Simulation summary

Q: What does ωB97X-D3(BJ) give for gaseous InO⁺ (triplet, in loosely held pieces, cation of: indium monoxide)?
A: The energy of zero-point vibrations is 0.008 eV and the harm. freq. is 130 cm^-1.

Q: What does LDA give for 2D SnSe (monolayer, SnS prototype) (under +2% uniaxial strain along the armchair direction, zigzag lattice constant fixed, relaxed from a polar initial structure) (remark: not checked against measurements)?
A: The theoretical band gap is 0.63 eV.

Q: What does transition-state theory on CCSD(T)//PBE0-D3(BJ) give for the gas-phase reaction Ga(NEtMe) → GaH + MeN=CHMe (remark: not checked against measurements; the saddle lies below the separated products)?
A: The log10 k∞ (s⁻¹) at 200 °C is -1.7, the log10 k∞ (s⁻¹) at 300 °C is 1.0 and the log10 k∞ (s⁻¹) at 400 °C is 2.9.

Task: estimate the DD-r2SCAN result for a native Si interstitial in beta-trisilicon tetranitride (total magnetic moment 0 μB for q = +2 and 1 μB for q = +1) (remark: such values missed their lab check).
Answer: emission bandwidth at 0 K for electron capture by a center of charge +2 0.48 eV and emission linewidth at 0 K for hole capture by the +1 charge state 0.44 eV

Q: What does RPBE//rev-vdW-DF2 give for CH3O* → CH3* + O* on Ir(111) (remark: not checked against measurements)?
A: The reaction energy E_rxn, non-interacting separate adsorbates is -0.45 eV.

Q: What does r²SCAN give for O-deficient, Y-doped monoclinic Hf0.25Zr0.75O2 (P21/c), 12.5% of cation sites holding Y and 3.12% of O sites empty for charge neutrality (stress-free, Zr21Hf7Y4O62 SQS supercell, one configuration)?
A: The average low-frequency dielectric constant at constant strain is 19.1, the lowest principal static dielectric constant at constant strain is 16.5, the intermediate principal value of the clamped static dielectric tensor is 19.6 and the highest principal static k value at fixed strain is 21.2.

Q: What does B2GP-PLYP-D3(BJ)//ωB97X-D3(BJ) give for the gas-phase dissociative ionization e⁻ + Pd(acac)2 → Pd(acac) + acac⁺ (rearranged) + 2 e⁻ (acac: acetylacetonato) (remark: not checked against measurements)?
A: The thermodynamic threshold energy at 0 K is 11.92 eV.

Q: What does dielectric-dependent range-separated hybrid r2SCAN give for Sn_Si point defect in suspended monolayer WSi2N4 (remark: such values missed their lab check)?
A: The (0/-1) thermodynamic transition level above the valence band edge is 1.11 eV, the (0/-1) thermodynamic transition level below the conduction band edge is 2.15 eV and the vacuum-aligned ε(0/-1) is -4.68 eV.

Task: estimate the r2SCAN+rVV10 result for the etch step (*O)3SiF + HF(g) + NH3(g) → (*O)2SiF2 + *OH + NH3(g) (HF breaking the Si-O back bond, with NH3 as the proton's relay) on amorphous SiO2 with an OH coverage of 4.1 nm⁻² (four-coordinate silicon site, initial bond distances 1.56 Å to fluorine and 1.61, 1.62 and 1.63 Å to oxygen, 1.45 nm² cell) (remark: one patch of a glass that a learned potential made; one site of one small amorphous model; the surface is metastable, as it has a lower form).
Answer: Si-F distance of the newly formed bond in the product 1.57 Å and O-H distance of the newly formed bond in the product 0.97 Å

Q: What does r2SCAN+rVV10 give for the Wulff shape of polar orthorhombic (Pca21) HfO2 (polar axis c, bare, built from the faces (001), (010), (011), (100), (101), (110), (111)) (remark: not checked against measurements)?
A: The area share of the (101) faces is 0.0 %.

Q: What does HSE06 on r2SCAN geometries give for an In atom (bonded to 5 O and 1 H; to 5 O without the defect; 1.95 Å from the defect) at an O vacancy holding one H (charge -1; as H on metal; the missing O was bonded to 3 In and 1 Zn; nearest metals Ga at 1.7 Å, In at 1.7 Å, In at 2.5 Å, In at 2.9 Å and Zn at 3.2 Å) in amorphous In-Ga-Zn-O (In:Ga:Zn = 4:1:1) (remark: such values missed their lab check, which had only other elements; a learned potential made the glass; metals trap two of the electrons, and in HSE06 such forms are almost never as stable as charge +1)?
A: The ¹¹⁵In NMR quadrupolar coupling parameter C_Q is 202 MHz.

Task: estimate the r2SCAN+rVV10 result for the removal of one surface atom as ZrF4(g) on initially adsorbate-free monoclinic ZrO2(-111) after uptake of 3.0 HF per nm² (A = 1.33 nm² per surface cell) (remark: not checked against measurements; a rebuilt layer, which a real surface needn't reach; an upper bound).
Answer: removal energy at the easiest site found, with any ligands taken from the surface 7.34 eV